RPBE predicts that isolated Al_ad on Co(0001) (biaxial tension, ε = 3%) has a distance to the nearest Co atom (at the easiest hop's saddle) of 2.35 Å, a height above the clean surface's outermost atom (at the easiest hop's saddle) of 1.86 Å, a Bader charge (at the easiest hop's saddle) of 0.78 e and a magnitude of its Hirshfeld spin moment (at the easiest hop's saddle) of 0.03 μB.